First-principles data

At the DFT (LDA) level, MoPtNiAl3 (#38) (under uniaxial strain of +1.2% in the [100] direction) shows a density of states within about 0.2 eV of the Fermi level of 0.633 states/eV per atom.
According to DFT-PBEsol, a sheet of TiReS2Se2 has a density of states within about 0.2 eV of the Fermi level of 0.337 states/eV per atom.
At the DFT (r2SCAN) level, CaIn2C2 (#10) (in the CaGa2C2 lattice) shows a density of states within about 0.2 eV of the Fermi level of 0.309 states/eV per atom.
According to DFT-PBEsol, α-Ca has a density of states within about 0.2 eV of the Fermi level of 1.138 states/eV per atom, a Drude plasma energy (mean over directions) of 4.493 eV and a resistivity times mean free path, ρλ (mean over directions) of 10.90 10⁻¹⁶ Ω m².
At the SCAN level, Zr2CS MAX phase (pressurized to 7.5 GPa) shows a density of states within about 0.2 eV of the Fermi level of 0.185 states/eV per atom.
According to DFT-PBE, orthorhombic PdGe has a density of states within about 0.2 eV of the Fermi level of 0.304 states/eV per atom.
According to DFT-PBE, TaN (#189) (+0.75% (10-10) biaxial strain) has a density of states within about 0.2 eV of the Fermi level of 0.100 states/eV per atom, an energy relative to the unstrained cell of 2.416 meV/atom and a mean in-plane stress, positive in tension of 4.571 GPa.
At the LDA (VWN) level, PdPtGe2 (Pmn21) (on the lattice of PdNiGe2) shows a density of states within about 0.2 eV of the Fermi level of 0.258 states/eV per atom.
According to DFT-PBEsol, Rb (#229) (under uniaxial strain of +1% in the [001] direction) has a density of states within about 0.2 eV of the Fermi level of 0.888 states/eV per atom, a mean Fermi velocity of 7.295 10⁵ m/s, an energy relative to the unstrained cell of -0.037 meV/atom and a uniaxial stress, positive in tension of -0.017 GPa.
At the AM05 level, KHgAs (P63mc) (on the lattice of KSnAs) (remark: doubtful) shows a density of states within about 0.2 eV of the Fermi level of 0.244 states/eV per atom.
According to DFT (r2SCAN), CoCu (R-3m) has a density of states within about 0.2 eV of the Fermi level of 0.539 states/eV per atom, a mean Fermi velocity of 5.302 10⁵ m/s, a spin polarisation near the Fermi level of -48.85 % and a largest spin moment on one atom of 1.852 μB.
According to DFT-PBEsol, HgZnGaP2 (P2/m) has a density of states within about 0.2 eV of the Fermi level of 0.352 states/eV per atom.
According to DFT-PBEsol, AgCuSn (I4mm) (at 4 GPa) has a density of states within about 0.2 eV of the Fermi level of 0.266 states/eV per atom and a mean Fermi velocity of 10.67 10⁵ m/s.
According to DFT (r2SCAN), MoNi4 (I4/m) (+0.5% biaxial strain in the (001) plane) has a density of states within about 0.2 eV of the Fermi level of 0.998 states/eV per atom.
At the WC level, MnFe3Ni4 (#139) shows a density of states within about 0.2 eV of the Fermi level of 0.879 states/eV per atom, a spin polarisation near the Fermi level of -39.28 % and a largest spin moment on one atom of 3.092 μB.
At the SCAN level, Cd7Sb (#123) (remark: doubtful) shows a density of states within about 0.2 eV of the Fermi level of 0.408 states/eV per atom.
According to DFT-PBEsol, Ag6InSn (P4/mmm) (+3% biaxial strain in the (001) plane) has a density of states within about 0.2 eV of the Fermi level of 0.315 states/eV per atom.
At the DFT (r2SCAN) level, RuSi2 (#225) shows a density of states within about 0.2 eV of the Fermi level of 0.713 states/eV per atom and a mean Fermi velocity of 5.997 10⁵ m/s.
According to DFT (r2SCAN), Li2InSn (#225) has a density of states within about 0.2 eV of the Fermi level of 0.250 states/eV per atom.
At the DFT-PBEsol level, Pt2AgCu3 (#6) shows a density of states within about 0.2 eV of the Fermi level of 0.362 states/eV per atom.
According to DFT-PBE, V4CN3 (#221) (pressurized to 7.5 GPa) has a density of states within about 0.2 eV of the Fermi level of 0.698 states/eV per atom.
According to DFT-PBEsol, Au has a density of states within about 0.2 eV of the Fermi level of 0.284 states/eV per atom and a mean Fermi velocity of 13.36 10⁵ m/s.
According to DFT-PBE, Al4TeSeP2 (#42) (pressurized to 1.5 GPa) has a density of states within about 0.2 eV of the Fermi level of 0.318 states/eV per atom.
According to DFT-PBE, Zr2NiZnGe2 (#71) has a density of states within about 0.2 eV of the Fermi level of 0.410 states/eV per atom.